Simulation summary

LiTaMoO6 (R3) by G0W0 from r2SCAN => calculated G0W0 band gap to which the spectrum is shifted 4.26 eV, calculated G₀W₀ quasiparticle band gap 4.26 eV
SbBO4 (I41/amd) by HSE06 => calculated smallest direct gap 3.57 eV
hcp technetium by r2SCAN+rVV10 => formation energy 0.00 eV per atom
NaGaSeS (Fmmm) by r2SCAN+rVV10 => formation energy -1.04 eV per atom
tetragonal BiOI (P4/nmm) by a fit to the RPA's screening (on r2SCAN's bands) => range-separation parameter μ 1.24 Å⁻¹
Na2Sr2Hg (P4/mmm), wavelength: 633, thickness: 10 by PBEsol, for the best-conducting or the mean polarisation => lowest plasmon energy (best-conducting or mean polarization) 4.33 eV
Ba4Pt5Si3 (R3) by PBE => cell volume per atom 25.9 A^3/atom
Sc2TlC (R3m) by PBEsol with the coupling to phonons => Sommerfeld coefficient 8.57 mJ/(mol K²)